| formula | system | theory | remark | log10(k_des/s⁻¹) for molecular desorption at 150 °C | log10(k_des/s⁻¹) for molecular desorption at 250 °C | log10(k_des/s⁻¹) for molecular desorption at 350 °C |
|---|---|---|---|---|---|---|
| W (110), bare | HfI4 adsorbed on a full inhibitor layer of 3-hexyne (bound by hexyne → C6H9* + ½ H2; 3.4 per nm²), surface cell area 1.48 nm² | transition-state theory on optB88-vdW//r2SCAN+rVV10 | not checked against measurements; with estimated vibrations | 10.4 | 11.8 | 12.8 |